DFT results

## V_O with added F near the a-HfO2/a-InGaZnO4 interface, at a depth of 1.1 Å in amorphous HfO2 from interface 1
r2SCAN meta-GGA results
remark: one site in one model; a nearby site is lower; a lower state of another sort isn't counted; a lower structure may be missing; includes a wider rearrangement of the stack; not checked against measurements
E_bind (> 0 if bound) relative to interstitial F 5.5 Å into amorphous HfO2, EF at VBM (a-InGaZnO4): 1.10 eV
binding energy (positive if bound) relative to interstitial F 5.5 Å into the amorphous HfO2, Fermi level at mid-gap of amorphous InGaZnO4: 2.61 eV
E_bind (> 0 if bound) relative to interstitial F 5.5 Å into amorphous HfO2, EF at CBM (a-InGaZnO4): 2.97 eV